DFT results

formula & symmetry & case & theory & remark & result \\
\hline
H-containing amorphous SiBCN (8 at.% H, simulated as Si$_{28}$B$_{24}$N$_{54}$C$_{8}$H$_{10}$) & - & one Ne atom, lowest-energy site in one cell, centered 3.16 Å from the nearest atom of the pristine glass, shortest contact Ne–H 3.17 Å & rev-vdW-DF2 on r2SCAN+rVV10 geometries & not checked against measurements; the glass is a bond-switching model & dissolution energy (referenced to the free gas, negative if favorable) -0.13 eV \\
amorphous Si$_{36}$F$_{8}$O$_{68}$ representing fluorosilicate glass (SiOF) with 7 at.% F & - & one NH3 molecule, lowest-energy site in one cell, centered 2.38 Å from the nearest atom of the pristine glass, shortest contact N–Si 2.05 Å & PBE0-D3(BJ) on r2SCAN+rVV10 geometries & not checked against measurements; the glass is a bond-switching model & dissolution energy (referenced to the free gas, negative if favorable) -0.61 eV \\
OsAl & Pm-3m & C trapped at a vacancy of Os, C next to 2 Al and 3 Os, including the vacancy's formation, C taken from CH4 with release of H2, removed Os referred to the pure element & PBEsol on rescaled r2SCAN geometries & not checked against measurements & solution energy E$_{sol}$ excluding zero-point energy 4.14 eV; solution energy including r2SCAN zero-point energy 3.62 eV \\
added lanthanum atom in amorphous SiO$_{2}$ with OH/Si = 1/6 & - & net charge 0, mean of per-cell minimum-energy sites & HSE06 on r2SCAN geometries & not checked against measurements; the glass is a bond-switching model & solution energy relative to a free lanthanum atom -4.93 eV \\